Computed values

formula	system	method	remark	result
Ru(0001) with a terrace Cl coverage of 4.0 nm⁻²	etch step *RuCl + *Cl → RuCl2(g) (the Ru is an adatom, and takes Cl from the terrace), simulation cell with a 1.01 nm² cross-section parallel to the surface	RPBE//r2SCAN+rVV10	not checked against measurements; the product is barely a minimum	reaction energy (to the adsorbed products, before desorption) 0.45 eV
hydrogen-free silicon oxycarbide glass with 9 atomic percent carbon (simulated as Si42C10O64)	reaction Si-C + NH3 → Si-NH2 + H-C of one molecule with one Si-C bond, Si–C 1.97 Å, one bond taken as typical, target Si linked to 3 O and 1 C, outgoing C linked to 4 Si at 100°/110°/111° to the bond	r2SCAN+rVV10	this method missed its lab check on reaction energies; the glass is a bond-switching model; other bonds change too	reaction energy (from the free gas and the empty glass, negative if favourable) 0.31 eV
the reaction SiH* → H* + Si* on Mo(110) precovered with 10.7 O per nm²	1.12 nm² cell	optB88-vdW//rev-vdW-DF2	not checked against measurements; the layer rearranges into a lower form than its reference; the layer has a lower arrangement that the search missed	reaction energy (each species adsorbed separately) 0.14 eV
H-elimination step cyclo[CCCH2CH2CCHCH2CH]* → cyclo[CCCH2CHCCHCH2CH]* + H* on an Ir(111) slab	-	r2SCAN+rVV10//rev-vdW-DF2	not checked against measurements	reaction energy (each species adsorbed separately) 0.03 eV
dissociation of adsorbed RuF4 into adsorbed RuF3 and adsorbed F on the Ru/Si-terminated (110) surface of CsCl-type RuSi	-	r2SCAN+rVV10//rev-vdW-DF2	this method puts whole depositions too far uphill	reaction energy (each species adsorbed separately) -0.85 eV
CH2CHCH2(a) → CH2CHCH(a) + H(a) on IrAl(110)-Al/Ir	-	r2SCAN+rVV10//rev-vdW-DF2	not checked against measurements	reaction energy (each species adsorbed separately) 0.22 eV
decomposition of adsorbed CH3NCH2 to adsorbed CH3N and adsorbed CH2 on Ni/Si-terminated NiSi(111)	-	RPBE//rev-vdW-DF2	not checked against measurements	reaction energy (each species adsorbed separately) -0.25 eV
AlN(0001) with θ(NH2) = 0.75 and θ(NH3) = 0.25 on top-layer Al, holding the chemisorbed fragment from N-H* + MoF6 → N-MoF5* + HF	reaction MoF5* + H2 → MoHF4* + HF, cell footprint 1.00 nm²	rev-vdW-DF2//r2SCAN+rVV10	not checked against measurements; the adsorbed by-product has given its proton to another atom; the polar slab has an unscreened field; the precursor's own reaction is doubtful; the reference surface relaxed to a lower form	reaction energy (from the separated reactants to the adsorbed products) 0.79 eV; desorption energy of the gaseous product 0.23 eV
amorphous SiO2 with 4.1 OH/nm²	reaction [C2H3O2]* + Mo(NtBu)2(NMe2)2 → NMe2* + [C2H3O2]Mo(NtBu)2(NMe2) (Mo(NtBu)2(NMe2)2 = bis(tert-butylimido)bis(dimethylamido)molybdenum) at a full inhibitor layer of acetic acid (bound by AcOH + OH* → C2H3O2* + H2O; 3.4 per nm²), less one molecule per cell,, cell footprint 1.45 nm²	r2SCAN+rVV10	not checked against measurements; one patch of a glass that a learned potential made; the separated products may be too high; the slab has a lower form	reaction energy (from the separated reactants to the separated products) -0.01 eV
(2×1) Si(100) with H on every dimer atom, one each	etch step H(g) → H (on the site's own Si), with the surface's Ge-Si parted (the first reaction of H• near the Si-Si dimer bond of (*Ge)(*Si)(*SiH)SiH; Ge in place of one of the site's Si neighbours), simulation cell with a 1.18 nm² cross-section parallel to the surface	r2SCAN+rVV10	not checked against measurements	reaction energy (from the separated reactants to the product) -1.13 eV
surface decomposition of SiH2Cl* to SiH2* + Cl* on the Si termination of NbSi2(10-12)	-	optB88-vdW//rev-vdW-DF2	not checked against measurements	reaction energy (each species adsorbed separately) -0.53 eV
clean Cu(111) surface	reaction HfCp(NMe2)3 → C11H22HfN3* + H* (by C-H scission; HfCp(NMe2)3 = (cyclopentadienyl)tris(dimethylamido)hafnium) at a full inhibitor layer of diethyl sulfide (bound by Et2S → C4H9S* + ½ H2; 2.7 per nm²), cell footprint 1.48 nm²	r2SCAN+rVV10	not checked against measurements; a product has no bond to the surface, and might desorb	reaction energy (from the separated reactants to the adsorbed products) 0.62 eV
Si0.5Ge0.5(100)(2×1) at 1 ML H coverage (one H on each dimer atom)	reaction Ge2H6 → GeH2(GeH3)* + H* (opening one of the surface's Si-Ge bonds), cell footprint 1.22 nm²	ωB97M-V//r2SCAN+rVV10	not checked against measurements; one random arrangement of the alloy	reaction energy (from the separated reactants to the adsorbed products) -0.63 eV
amorphous hydrogenated silicon carbonitride (a-SiCN:H) containing 21 at.% hydrogen (Si46N32C26H28 model)	reaction Si-H + NH3 → Si-NH2 + H2 of one molecule with one Si-H bond, lowest value found among bonds of this type	rev-vdW-DF2 on r2SCAN+rVV10 geometries	the same calculation in r2SCAN+rVV10 missed its lab check on reaction energies; the glass is a bond-switching model; this glass's gap and easiest reactions may be those of defects	reaction energy (from the free gas and the empty glass, with the by-product removed to the gas, negative if favourable) -0.82 eV
CHC(C)NCHC(a) → CCHNCC(a) + CH(a) on the nickel (111) surface	-	optB88-vdW//rev-vdW-DF2	not checked against measurements	reaction energy (each species adsorbed separately) -0.21 eV
Ti(NH)I4(a) → Ti(NH)I3(a) + I(a) on TiN(100)-N/Ti	-	RPBE//rev-vdW-DF2	this method puts whole depositions too far uphill	reaction energy (each species adsorbed separately) -1.09 eV